[transition-state theory on r2SCAN+rVV10 (no better than guessing on published processes)] clean copper (111) versus OH-terminated amorphous SiO2 (4.1 OH/nm²), initial uptake of (cyclopentadienyl)tris(dimethylamido)hafnium after the inhibitor 1,2,4-triazole (100 Pa; a full layer wherever it stays), precursor at 10 Pa (remark: this method missed its lab check on sticking probabilities; first steps on ideal surfaces, not a film's selectivity; one patch of a glass that a learned potential made; the slab has a lower form; this approach missed its lab check on selectivity; uptake on Cu(111) is rough): lg of the substrate-to-substrate uptake rate ratio, Cu(111) divided by SiO2, T = 250 °C = -5.7, lg of the substrate-to-substrate uptake rate ratio, Cu(111) divided by SiO2, T = 350 °C = -5.8